Computed values

Crystal & Symmetry & System & Method & Remark & Result \\
\hline
cubic ScHfIrCo (110) & F-43m, no. 216 & 6.7 Å film & hybrid DFT (HSE06) & - & work function 4.16 eV \\
monoclinic RhSb$_{3}$Se$_{3}$S$_{5}$ & Cm, no. 8 & - & rev-vdW-DF2 & - & density of states within about 0.4 eV of the Fermi level 0.399 states/eV per atom; energy of mixing from RhSb3S8 and RhSb3Se8 in the R-3m structure 5.427 meV/atom \\
orthorhombic Mo$_{2}$RhNi & Pmmm, no. 47 & - & DFT (PBEsol) & - & volume 13.5 Å³/atom \\
tetragonal LaCuCoP$_{2}$ & I-4m2, no. 119 & - & hybrid DFT (HSE06) & - & calculated band gap 0.00 eV \\
orthorhombic HfGe$_{2}$ & Cmcm, no. 63 & point defect V$_{\mathrm{Hf}}^{0}$, 30-atom cell & rev-vdW-DF2 & - & density of states within about 0.4 eV of the Fermi level 0.274 states/eV per atom \\
Cu2MoWO7 & P-1 & - & hybrid DFT (HSE06) & - & calculated band gap 1.22 eV \\
Ba2UCuO6 & I4/m & (100) surface, 5.7 Å film & DFT (PBEsol) & - & surface energy 0.87 J/m2 \\
monoclinic LaAuS$_{2}$ (010) & C2/m, no. 12 & 9.2 Å film & PBEsol+D3(BJ) & doubtful: it includes the strain energy of another functional's geometry & surface energy 0.81 J/m2 \\
AuIn$_{3}$ & - & slab model of the (100) surface, about 10 Å thick, with Ag for the outermost In & DFT (PBEsol) & - & mean distance to the nearest neighbour 2.737 Å; height between the outermost atoms 8.890 Å \\
Ir5AuZn6 & Immm & neutral Au-on-Ir antisite (site 3 of 3), 24-atom cell, from the pure elements & DFT (PBEsol) & - & formation energy -0.29 eV \\
monoclinic Sc$_{2}$Pd$_{2}$Ge$_{3}$ & P2$_{1}$/m, no. 11 & point defect V$_{\mathrm{Sc}}^{0}$ (12-fold site), 28-atom cell, from the pure elements & hybrid DFT (HSE06) & doubtful: it includes the strain energy of another functional's geometry & formation energy 3.25 eV \\
orthorhombic InAl$_{2}$As$_{3}$ (100) & Pmn2$_{1}$, no. 31 & 12.3 Å film & DFT (PBEsol) & - & ionization energy 5.21 eV \\
tetragonal MnRh$_{2}$Al$_{3}$ (101) & P4/mmm, no. 123 & 11.2 Å film & DFT (r2SCAN) & - & net magnetic moment 0.50 μB/atom \\
trigonal Fe$_{4}$Co (10-10) & P-3m1, no. 164 & 8.4 Å film & DFT (PBEsol) & doubtful & net magnetic moment 0.63 μB/atom \\
trigonal ordered Sn$_{0.5}$Si$_{1.5}$GeC & P3m1, no. 156 & point defect Bi$_{\mathrm{Si}}$ (next to 3 C and 1 Ge), 1 in 12 & r2SCAN+SOC & - & density of states within about 0.4 eV of the Fermi level 0.103 states/eV per atom \\
monoclinic ordered Hf$_{0.25}$Zr$_{0.25}$Ti$_{1.5}$Pd$_{2}$InSb & C2, no. 5 & - & hybrid DFT (HSE06) & - & hole mass (harmonic mean over directions) 0.819 m_e; energy of mixing from ZrTi3Pd4In2Sb2 and HfTi3Pd4In2Sb2 in the C2 structure 0.005 meV/atom \\
monoclinic HfSnPtSe$_{6}$ & Cm, no. 8 & point defect H$_{\mathrm{i}}^{0}$, 27-atom cell, from the pure elements & PET-OMat-S+D3(BJ) (machine-learned potential) & - & formation energy 0.43 eV \\
tetragonal Na$_{2}$CdSnS$_{4}$ & I-4, no. 82 & point defect Ca$_{\mathrm{Na}}$ (site 2 of 2), 1 in 8 & hybrid DFT (HSE06) & doubtful: it includes the strain energy of another functional's geometry & substitution energy -0.27 eV \\
tetragonal MnFe$_{3}$Ni$_{2}$ (110) & P4mm, no. 99 & 6.0 Å film & DFT (r2SCAN) & - & density of states within about 0.2 eV of the Fermi level 0.573 states/eV per atom; spin polarisation near the Fermi level -48.89 %; largest spin moment on one atom 4.085 μB \\
trigonal Ti$_{6}$GeSi$_{2}$ & P31m, no. 157 & - & hybrid DFT (HSE06) & - & density of states within about 0.4 eV of the Fermi level 0.436 states/eV per atom \\
tetragonal Mn$_{2}$FePdNi$_{2}$ (110) & P4mm, no. 99 & 3.9 Å film & DFT (PBEsol) & - & density of states within about 0.2 eV of the Fermi level 0.772 states/eV per atom; largest spin moment on one atom 3.863 μB \\
tetragonal Ba$_{4}$CaZn (101) & P4/mmm, no. 123 & 8.0 Å film & DFT (r2SCAN) & - & mean distance to the nearest neighbour 3.546 Å; distance between the film's outermost nuclei 8.201 Å; shortest distance between two atoms 2.509 Å \\
triclinic Ag$_{5}$In$_{2}$Sn$_{2}$ (010) & P-1, no. 2 & 10.1 Å film & PBEsol+D3+SOC & - & work function 4.13 eV \\
orthorhombic Na$_{2}$CdBrCl$_{3}$ & Amm2, no. 38 & - & hybrid DFT (HSE06) & - & calculated band gap 4.51 eV \\